Task: estimate the SevenNet-0 (machine-learned potential) result for Cd3 N2 (R-3c).
Answer: lowest optical phonon at the zone centre (negative if imaginary) 55.29 cm⁻¹

Task: estimate the RS-DDH+SOC result for Mg3HgTe4 (P-43m) (at 8 GPa).
Answer: calculated smallest direct gap 2.144 eV

Task: estimate the DFT-HSE06 result for CaCoOS (Cmc21).
Answer: calculated band gap 3.24 eV

Task: estimate the DD-RSH-CAM result for Al1 B5 N6 (P3m1) (P = 2.5 GPa).
Answer: calculated smallest direct gap 7.213 eV

Q: What does DFT-PBEsol give for Mg5S3SeTe (Imm2) (+6.75% shear strain between [100] and [010])?
A: The calculated band gap is 1.61 eV.

Task: estimate the r²SCAN+rVV10 result for ZrPt2Se4Te2 (P-3m1).
Answer: volume 24.1 Å³ per atom

Q: What does WC give for Bi1 Ca3 H3 P2 Zn3 (R3)?
A: The calculated band gap is 0.94 eV.

Q: What does GFN1-xTB (tight binding) give for Al4 As4 Ga1 N1 (I-4)?
A: The bulk modulus is 70 GPa.

Q: What does optB88-vdW give for As1 Cu1 Na2 (Cmcm)?
A: The volume is 21.2 Å³ per atom.

Q: What does DFT-PBEsol give for MgLa2YN (P4/mmm)?
A: The bulk modulus is 53 GPa.

Q: What does MACE-MPA-0+D3(BJ) (machine-learned potential) give for Br4 Cd1 Cl2 Ir1 Rb1 (C2) (+3.6% isotropic strain within the (100) plane)?
A: The energy relative to the unstrained cell is 4.089 meV/atom and the mean in-plane stress, positive in tension is 0.566 GPa.

Task: estimate the DFT-r2SCAN result for As1 Au1 Ba2 (Fm-3m).
Answer: lattice constant a 7.978 Å, density 7.150 g/cm³, mean distance to the nearest neighbour 3.454 Å and shortest distance from Au to another atom 3.454 Å

Q: What does DFT-PBEsol give for ordered Ba2NCl0.5I0.5 (R-3m)?
A: The hole mass (harmonic mean over directions) is 1.445 m_e, the shear modulus (Hill average) is 19.08 GPa, the Young's modulus (Hill average) is 49.88 GPa, the elastic constant C11 is 65.77 GPa and the elastic constant C12 is 29.82 GPa.

Q: What does DFT-PBEsol give for Nb2 Sb3 Ta1 (Imm2)?
A: The volume is 20.7 Å³ per atom.

Task: estimate the RS-DDH result for ScCu2GaO4 (P-3m1) (+0.75% biaxial strain in the (0001) plane).
Answer: calculated smallest direct gap 3.528 eV

Task: estimate the SCAN+rVV10 result for ordered Ge0.5Si0.5SSe (C2).
Answer: calculated smallest direct gap 2.121 eV

Task: estimate the LAK result for Au2 Cd1 Sn1 Te4 (I-42m).
Answer: density of states within about 0.2 eV of the Fermi level 0.042 states/eV per atom

Task: estimate the MS-PBEl result for Cs2 S4 Sc1 Y1 (P-3m1).
Answer: energy of formation -1.82 eV per atom

Q: What does DFT-HSE06 give for Bi2 Br1 La1 O4 (P4/mmm) ([100] axis strained uniaxially by +0.8%)?
A: The calculated band gap is 2.03 eV.

Q: What does LAK give for Ba1 Pd1 Te1 (F-43m)?
A: The calculated smallest direct gap is 0.982 eV.

Q: What does DFT-PBEsol give for Ni5 V1 (Cmmm)?
A: The elastic Debye temperature is 521.7 K.

Q: What does r²SCAN+D3(BJ) give for Ge5 P6 Sn1 (Cm) (P = 1.5 GPa)?
A: The lowest optical phonon at the zone centre (negative if imaginary) is 69.52 cm⁻¹.

Task: estimate the DFT-HSE06 result for Au2 S4 Si1 Zn1 (Pmn21) (biaxially strained by -3.6% in the (001) plane, cell otherwise fixed).
Answer: lowest optical phonon at the zone centre (negative if imaginary) -37.28 cm⁻¹

Q: What does DFT-HSE06 give for CsIF (I4/mmm)?
A: The energy of formation is -1.88 eV per atom.